1. CsCrAs2O7 (P2_1/c, monoclinic): r2SCAN+U occupation n_5p per Cs atom 6.0, occupied Cs 5p band center relative to the valence band maximum -6.36 eV, occupation n_3d per Cr atom 4.0, occupied Cr 3d band center relative to the valence band maximum -2.17 eV, occupation n_4s per As atom 0.5, occupied As 4s band center relative to the valence band maximum -9.46 eV
2. Tl3Mg2SnCl9 (P-3m1, trigonal): r2SCAN+rVV10 occupation n_6s per Tl atom 2.0, occupied Tl 6s band center relative to the valence band maximum -4.03 eV, occupation n_6p per Tl atom 0.6, occupation n_5s per Sn atom 1.9, occupied Sn 5s band center relative to the valence band maximum -4.17 eV, occupation n_5p per Sn atom 1.3
3. Ba7PdAg4 (Cm, monoclinic): DFT (r2SCAN) occupation n_5p per Ba atom 6.0, DOS-weighted average of E − EF over occupied Ba 5p states -14.50 eV, occupation n_4d per Pd atom 9.7, DOS-weighted average of E − EF over occupied Pd 4d states -2.89 eV, occupation n_4d per Ag atom 9.9, DOS-weighted average of E − EF over occupied Ag 4d states -5.02 eV
4. YbNi2Ge2 (I4/mmm): DFT (r2SCAN) occupation n_4s per Ge atom 1.3, DOS-weighted average of E − EF over occupied Ge 4s states -9.35 eV, occupation n_4p per Ge atom 3.0, DOS-weighted average of E − EF over occupied Ge 4p states -3.56 eV
5. B20-type rhodium germanide: DFT (r2SCAN) occupation n_4d per Rh atom 8.4, DOS-weighted average of E − EF over occupied Rh 4d states -2.97 eV, occupation n_4s per Ge atom 1.4, DOS-weighted average of E − EF over occupied Ge 4s states -9.40 eV, occupation n_4p per Ge atom 2.6, DOS-weighted average of E − EF over occupied Ge 4p states -4.42 eV
6. CaPdAl (Imma): DFT (r2SCAN) occupation n_4d per Pd atom 9.5, DOS-weighted average of E − EF over occupied Pd 4d states -3.26 eV, occupation n_3p per Al atom 2.7, DOS-weighted average of E − EF over occupied Al 3p states -2.44 eV
7. Sr2Pd6GaP (R-3m): DFT (r2SCAN) occupation n_3p per P atom 3.8, DOS-weighted average of E − EF over occupied P 3p states -4.30 eV
8. La3Pt2Zn2Si4 (Immm, orthorhombic): DFT (r2SCAN) occupation n_3d per Zn atom 9.9, DOS-weighted average of E − EF over occupied Zn 3d states -7.74 eV, occupation n_3p per Si atom 3.2, DOS-weighted average of E − EF over occupied Si 3p states -2.95 eV
9. AuTl2 (I4/mcm, tetragonal): DFT (r2SCAN) occupation n_5d per Au atom 9.7, DOS-weighted average of E − EF over occupied Au 5d states -4.27 eV, occupation n_6s per Tl atom 1.6, DOS-weighted average of E − EF over occupied Tl 6s states -5.72 eV, occupation n_6p per Tl atom 1.6, DOS-weighted average of E − EF over occupied Tl 6p states -3.51 eV
10. Mg3ZnO4 (P4/mmm): DFT (r2SCAN) occupation n_3d per Zn atom 9.9, occupied Zn 3d band center relative to the valence band maximum -4.86 eV, occupation n_2p per O atom 5.5, occupied O 2p band center relative to the valence band maximum -2.83 eV
11. Y3RhSn2 (Pnma, orthorhombic): DFT (r2SCAN) occupation n_5p per Sn atom 3.2, DOS-weighted average of E − EF over occupied Sn 5p states -2.11 eV
12. ZrTa8Nb2 (C2/m, monoclinic): DFT (r2SCAN) occupation n_4d per Zr atom 3.2, DOS-weighted average of E − EF over occupied Zr 4d states -1.54 eV, occupation n_5d per Ta atom 4.0, DOS-weighted average of E − EF over occupied Ta 5d states -1.67 eV, occupation n_4d per Nb atom 4.3, DOS-weighted average of E − EF over occupied Nb 4d states -1.73 eV